DFT results

formula; space group; experimental value; theory; remark; calculated VBM–CBM gap [eV]
AuAsSe; Pnma, #62; -; HSE06; -; 0.0
ordered In₁.₅Ga₀.₅O₃; R3̄, #148; -; DD-r2SCANH with spin-orbit coupling; -; 4.0
Ag₇Cd₄SnGe₄S₁₆; P1, #1; -; r2SCANh; -; 0.9
Ga₂GeO₅; Cmcm, #63; -; HSE06; -; 4.5
PbY₃N₂; P6₃/mmc, #194; -; HSE06; -; 0.0
Ca₇Ge₃N₂; Cmmm, #65; -; HSE06; -; 0.0
TmFeO3; Pnma; -; HSE06; 4f levels left out; 3.7
NiZn₃; I4/mmm, #139; -; r²SCAN; -; 0.0
TlSbO₃; R3̄, #148; -; HSE06; -; 3.5
Y₃MgZn₄; R3̄m, #166; -; r2SCAN+rVV10; -; 0.0
Li₄Mn₂(PO₄)₃; P1̄, #2; -; r2SCAN+U; -; 0.9
MgGa₂GeN₄; I4̄2m, #121; -; DD-r2SCANH with spin-orbit coupling; -; 4.0
baddeleyite-type TaON; -; band gap 2.5 eV; DD-r2SCANH with spin-orbit coupling; -; 3.2
Ca₂SiS₄; Pnma, #62; -; HSE06; -; 4.2
Cs2AgHg2Br8; C2/m; -; HSE06; -; 1.2
Ba₃Hf₂O₇; I4/mmm, #139; -; HSE06; -; 5.2